First-principles data

ScGe [Pnma], (001) surface, 5.4 Å film by r2SCAN+SOC => density of states within about 0.2 eV of the Fermi energy 0.881 states/eV per atom
KRuO4 [I41/a], Rb substituting for K, 1 in 4 by PBEsol+DMFT => largest long-lived d-shell local moment in the paramagnetic state 0.590 μ_B, max. instantaneous d moment 1.725 μ_B
Cs5KBi2 [P-6m2], neutral K-on-Cs antisite (next to 3 Bi and 6 Cs), 32-atom cell by r2SCAN0 => theoretical largest gap near E_F 0.994 eV, theoretical energy gap between occupied and unoccupied states 0.994 eV
BaAu2InSn [I-4m2] by PBEsol => C33 87.99 GPa, C44 31.01 GPa, ν (Hill average) 0.345, speed of sound (longitudinal, polycrystalline) 3.136 km s⁻¹, transverse acoustic velocity v_T in polycrystalline form 1.527 km s⁻¹, θ_D from the mean sound velocity 173.5 K
MnFe2Co2 [P-1] by MACE-MPA-0 (machine-learned potential) => volume per atom 11.5 Å^3/atom
In2VO5 (001) [Cmcm], 10.3 Å thick film by r2SCAN+D3(BJ)-ATM => EA 4.50 eV
Ag12In3Sn [Fmmm] by BEEF-vdW => density of states within about 0.4 eV of the Fermi energy 0.312 states/eV per atom
Pd5Au4Ag2 [P-1], (100) surface, 9.5 Å film by HSEsol => density of states within about 0.2 eV of the Fermi energy 0.280 states/eV per atom